DFT results

* orthorhombic C4H5N3 (Cmc21): r2SCAN+rVV10 volume 9.3 Å³/atom
* LuAsSe (Pnma): DFT (r2SCAN) volume 21.2 Å³/atom
* monoclinic Ba2Sr3Ca2 (C2/m): DFT (r2SCAN) volume 55.1 Å³/atom
* Ti3Mo2Ga (P4/mmm): DFT (r2SCAN) volume 15.8 Å³/atom
* monoclinic Sr3CaZn (C2/m): DFT (r2SCAN) volume 45.6 Å³/atom
* ZrTiSi (P4/nmm): DFT (r2SCAN) volume 17.7 Å³/atom
* K3Pm2DyTe6 (C2/m): r2SCAN+rVV10 volume 35.9 Å³/atom
* triclinic Ag5Al3 (P-1): DFT (r2SCAN) volume 16.5 Å³/atom
* triclinic Zr3MoMn8 (P1): DFT (r2SCAN) volume 15.9 Å³/atom
* NiPt3 (C2/m): DFT (r2SCAN) volume 14.4 Å³/atom
* orthorhombic Zr3AuZn3 (Imm2): DFT (r2SCAN) volume 18.5 Å³/atom
* monoclinic Al2Te2BrCl (Cm): r2SCAN+rVV10 volume 31.9 Å³/atom
* orthorhombic RbLiNp2S4 (Cmcm): DFT (r2SCAN) volume 25.7 Å³/atom
* AcHBr2 (P63/mmc): r2SCAN+rVV10 volume 27.7 Å³/atom
* RbCmSe2 (R-3m): r2SCAN+rVV10 volume 31.4 Å³/atom
* monoclinic InGaSn3 (P21/m): DFT (r2SCAN) volume 26.8 Å³/atom